Within LC-ωPBE-D3(BJ)/SMD//B3LYP-D4, Si-O bond cleavage in Si(OH)3-OH by HF in aqueous solution (with 4 extra explicit water molecules and 1 M etchant, via an associative route) (remark: this method missed its lab check) is found to have a free energy of activation ΔG_act (25 °C, max. rise from reactants or any prior minimum) of 63.4 kJ mol⁻¹ and a log10(k_Eyring/s⁻¹) per bond at 25 °C with 1 mol/L etchant of 1.7.
Within optB88-vdW//rev-vdW-DF2, the reaction CoCl2* → CoCl* + Cl* on Co/Si-terminated CoSi(100) precovered with 20.5 Co per nm² (1.17 nm² cell) (remark: the same calculation in rev-vdW-DF2 missed its lab check on clean surfaces' barriers; it may split as it lands) is found to have a forward activation barrier from the adsorbed reactant of 0.06 eV.
A Cl atom (bonded to 3 La of the surface; accepting an H bond from O) of reacted SiHCl3 (split into Cl2HSi (on O) and Cl (on La)) on hydroxylated (0001) surface of hexagonal La2O3 with 10.0 OH groups per nm² (adsorbed at a surface density of 0.83 × 10¹⁴ per cm²) was studied in r²SCAN on r²SCAN+rVV10 geometries (remark: one of several forms of this termination; the surface is metastable, as it has a lower form; other products may be lower; a little less sure, as it converged slowly), where its net Bader charge of the core-ionized chlorine atom, core-hole charge included equals -0.01 e and its gain in QTAIM electron population of the adsorbate due to the core hole (exaggerates the charge transfer) equals 0.18.
Within DFT (PBEsol), a 6-atom Fe cluster on bare GaAs(110) (lowest form found, unreacted with the surface) (remark: the same calculation in r2SCAN+rVV10 missed its lab check; a larger cell may hold a lower, longer shape; rests on an intact structure that is metastable against reacting with the surface; a cluster reacted with the surface in this method; the flat form may be barely stable, or a saddle; its magnetic state differs between methods; the flat form isn't level) is found to have an average adatom–adatom binding energy per atom of the cluster, isolated-adatom reference (positive = attractive) of 0.61 eV, a single-atom removal energy, referenced to an isolated adatom on the surface of 0.89 eV, an E_f/atom, referenced to the bulk metal of 1.54 eV, an E_bind per atom, free-atom reference (positive = stable) of 4.12 eV and an E_frag (3 + 3 atoms, fragments adsorbed) of -1.21 eV.
Ge interstitial in a-TiSi (relaxed from the largest voids, site-averaged) was studied in r2SCAN meta-GGA (remark: a learned potential made the glass), where its Bader charge of Ge at the transition state of the easiest hop equals -0.85 e, its Bader atomic volume of Ge at the saddle point of the lowest-barrier jump equals 19.1 Å3, its magnetic moment of Ge at the saddle point of the lowest-barrier hop equals 0 μB and its shortest interatomic distance to Ge at the saddle point of the minimum-barrier jump equals 2.39 angstrom.
Within RPBE//rev-vdW-DF2, Ir(CH3NC(CH3)NCH2)(CO)2 adsorbed on Ir(111) precovered with 6.2 CN per nm² (1.61 nm² cell) (remark: the same calculation in rev-vdW-DF2 missed its lab check on clean surfaces; the layer rearranges into a higher form than its reference, and a lower one may exist; the search may have missed a lower arrangement of the layer) is found to have a formation energy relative to Ir(s), CH4(g), NH3(g), H2O(g) and H2(g) of 9.70 eV.
Within r²SCAN+rVV10 on rescaled rev-vdW-DF2 geometries, Zn in place of one Si atom in the top plane of the Si/Ti-terminated TiSi(210) surface (axes b < c < a) (remark: the same calculation in rev-vdW-DF2 missed its lab check on pure metals) is found to have a substitution energy of Zn for Si relative to bulk Zn and bulk Si of 1.66 eV and an E_segr from a like site at 5.0 Å depth to this site (negative if exothermic) of 0.48 eV.
Within r2SCAN meta-GGA, a pair made of a Li dopant on a Mg site and an Al dopant on a Mg site in periclase (magnesium oxide) (charge 0, atom: Al with 6 O at 1.93 to 2.02 Å, part of the defect) is found to have a ground-state q_Bader(Al) of 2.50 e.
An In atom (bonded to 5 O; to 6 O without the defect; 2.06 Å from the defect) at an O vacancy with one H 2.1 Å away (charge -1; as H on metal; the missing O was bonded to 3 In; the metals nearest to the vacant site are In at 1.8 Å, In at 2.1 Å, In at 2.5 Å, In at 3.7 Å and In at 3.7 Å) in a-In–Ga–Zn–O with cation ratio In:Ga:Zn = 3:1:2 was studied in LAK on r²SCAN geometries (remark: such values missed their lab check, which had only other elements; a learned potential made the glass; the structure isn't a minimum in HSE06; it may ionize in a larger cell; metals trap two of the electrons, and in HSE06 such forms are almost never as stable as charge +1), where its ¹¹⁵In C_Q equals 257 MHz.
Within r²SCAN on HSE06 geometries, a Sc dopant on a Zr site in m-zirconia (charge 0, spin 1/2, about C1 symmetry, nucleus: Zr with 7 O at 2.04 to 2.24 Å, 2.17 Å from the atom with the most spin) (remark: a lower, rearranged state exists; the isotropic part lacks core polarization; in a test radical the isotropic part was over 25% off the all-electron value) is found to have a ⁹¹Zr anisotropic hyperfine coupling constant b (A∥ = a + 2b) of 0.52 MHz.
Within r²SCAN+rVV10, the band of the Si-O stretch of O bonded to Ga and Si (one mode per cell) at the reacting site after the step O-H* + Si2Cl6 → O-Si(SiCl3)Cl2* + HCl (SiCl3 = trichlorosilyl) on a-InGaZnO4 terminated by OH at an areal density of 6.9 nm⁻² (computational cell 1.2 nm² in area) (remark: one small patch, and a learned potential made the glass; the product may have lower forms) is found to have an average bond length for the stretching mode of 1.589 angstrom and a bond-parallel Cartesian force constant k∥ between the two bonded atoms of 33.6 eV/Å².
Within LAK on r²SCAN geometries, a Ga atom (bonded to 5 O; 3.78 Å from the defect) at an O vacancy holding one H (charge -1; as H on metal; the missing O was bonded to 3 Ga; nearest metals Ga at 1.8 Å, Ga at 1.8 Å, Ga at 2.6 Å, Ga at 3.4 Å and Ga at 3.5 Å) in non-crystalline In-Ga oxide of metal composition In:Ga = 1:5 (remark: such values missed their lab check; a learned potential made the glass; metals trap two of the electrons, and in HSE06 such forms are almost never as stable as charge +1; includes a lasting rearrangement of the glass) is found to have a ⁷¹Ga quadrupole coupling constant (C_Q) of -16.8 MHz.
An In atom (neighbours O at 2.09, 2.12, 2.12, 2.18 and 2.47 Å; nearest metal Ga at 3.00 Å; 5.31 Å from the defect) at an O vacancy holding one H (charge 0; as H on metal; the missing O was bonded to 1 In and 2 Ga; nearest metals Ga at 1.7 Å, In at 2.2 Å, Ga at 2.4 Å, Ga at 3.4 Å and Ga at 3.8 Å) in a-In–Ga–Zn–O with cation ratio In:Ga:Zn = 2:3:1 was studied in HSE06 on r²SCAN geometries (remark: not checked against measurements; a learned potential made the glass; this method's Ga and In couplings were 30 to 70% too small in two measured radicals; the isotropic part lacks core polarization; this form is never the stable one in HSE06), where its A_iso(¹¹⁵In) equals 863 MHz, its ¹¹⁵In hyperfine interaction along the principal axis of weakest coupling equals 821 MHz, its ¹¹⁵In hyperfine interaction along the principal axis of second-strongest coupling equals 824 MHz and its strongest principal hyperfine coupling to the indium-115 nucleus equals 943 MHz.
Mg/W co-substituted wurtzite AlN with cation-site fractions of 25% Mg and 8.33% W (zero stress, single Al32Mg12W4N48 SQS, lowest-energy unconstrained switching path found, 48 f.u. reversed) was studied in HSE06 on r²SCAN+rVV10 geometries (remark: not checked against measurements), where its polarisation switching barrier equals 79.8 meV per formula unit.
Within HISS, interstitial H near the interface of amorphous Al2O3 on ZnO(11-20) (2.7 Å into the amorphous Al2O3 from interface 1, bonded to 1 O at charge +1, bonded to 2 Al at charge -1, Fermi level at the VBM of ZnO, against H2 molecules) (remark: one site in one model; not converged with the cell's size; not checked against measurements) is found to have a formation energy for a defect charge of +1 of -4.25 eV and a formation energy for a defect charge of 0 of 2.74 eV.
The bound O–vacancy pair, with the vacancy on the Si site, in MoSi2 (molybdenum disilicide) (space group #139) (O coordination: 2 Si + 1 Mo, incl. E_f(V_Si) vs. elemental Si, O source: H2O, H2 released) was studied in r2SCAN meta-GGA (remark: not checked against measurements; vacancy energies converge slowly with the cell's size in this crystal), where its solution energy without ZPE correction equals 3.94 eV and its ZPE-corrected solution energy equals 3.71 eV.
Within PBEsol on r²SCAN geometries, Fe on Mo's site in Mo2C (space group Pbcn) (rich limits set by the pure elements or spontaneous vacancies, ignoring other compounds) (remark: not checked against measurements) is found to have a solution energy of Fe under Mo-rich conditions, relative to bulk Fe of 0.93 eV and a solution energy of Fe under C-rich conditions, relative to bulk Fe of 0.62 eV.
Y on Ta's site in Ta2AlC (space group P63/mmc) was studied in r2SCAN meta-GGA (remark: not checked against measurements), where its heat of solution of yttrium (references: bulk Y and bulk Ta) equals 0.82 eV.
Within TASK on r²SCAN geometries, GaSb (F-43m) with Si on 3.12% of the Sb sites (5.5×10²⁰ cm⁻³) (periodic array of neutral dopants, at the undoped r2SCAN+rVV10 lattice, no spin-orbit coupling) (remark: not checked against measurements) is found to have a VBM energy of the doped crystal relative to the pristine VBM, after alignment at the host cores of 0.051 eV, a retained spectral weight at the valence band maximum (VBM) of 100 %, a Si character at the top of the valence band of 1.3 %, a CBM energy of the doped crystal relative to the pristine CBM, after alignment at the host cores of 0.063 eV, a conduction-band-edge spectral weight after doping of 99 % and a Si contribution to the conduction band minimum of 1.0 %.
pyridine adsorbed on fluorinated bixbyite Y2O3(111), with 9.3 F per nm² (molecular adsorbate, areal density 0.52 nm⁻²) was studied in r²SCAN+rVV10 (remark: one of several forms of this termination), where its distortion energy of the surface on adsorption equals 0.14 eV, its adsorbate deformation energy equals 0.02 eV, its interaction energy between the deformed adsorbate and the deformed surface equals -1.28 eV and its nonlocal vdW term of the adsorption energy equals -0.24 eV.
Within HSE06 hybrid DFT, Fe on Ga's site next to Mg on Ga's site in beta-Ga2O3 (space group C2/m) (charge 0, spin 2, on the Ga site with 6 O at a mean 2.00 Å and the Ga site with 6 O at a mean 2.00 Å, about C1 symmetry, nucleus: O with 2 Ga at 1.83 to 1.84 Å and 1 Fe at 1.97 Å, 1.97 Å from the atom with the most spin) is found to have an isotropic hyperfine interaction with the oxygen-17 nucleus of -24.0 MHz, an axial component of the ¹⁷O hyperfine tensor, (A∥ − A_iso)/2 of -3.11 MHz, a ¹⁷O quadrupole coupling constant of 5.93 MHz, a η of 0.05, an integrated spin magnetization in the atom's Voronoi volume of 0.134 electrons and an integrated s spin density inside the atomic PAW sphere of 0.012 electrons.
Within ωB97M-V//ωB97X-D3(BJ), the homogeneous gas-phase protolytic reaction between RuF5 and HCl producing RuClF4 and HF is found to have an Eckart-barrier tunneling enhancement factor at the highest saddle point at 100 °C of 1, an Eckart-barrier tunneling enhancement factor at the highest saddle point at 200 °C of 1, an Eckart-barrier tunneling enhancement factor at the highest saddle point at 300 °C of 1 and an Eckart-barrier tunneling enhancement factor at the highest saddle point at 400 °C of 1.
Within ωB97M-V//ωB97X-D3(BJ), the gas-phase protolysis Mo(NH2)F5 + NH3 → Mo(NH2)2F4 + HF is found to have an Eckart-barrier tunneling enhancement factor at the highest saddle point at 100 °C of 1, an Eckart-barrier tunneling enhancement factor at the highest saddle point at 200 °C of 1, an Eckart-barrier tunneling enhancement factor at the highest saddle point at 300 °C of 1 and an Eckart-barrier tunneling enhancement factor at the highest saddle point at 400 °C of 1.
Within r2SCAN meta-GGA, an O atom (bonded to 1 Ga and 3 Zn at 1.84 to 2.10 Å) in non-crystalline Ga-Zn oxide of metal composition Ga:Zn = 1:1 (undefected host, quenched structure no. 8) (remark: such values missed their lab check; a learned potential made the glass) is found to have a C_Q (e²qQ/h) of ¹⁷O of -3.14 MHz and a quadrupole asymmetry parameter η of 0.34.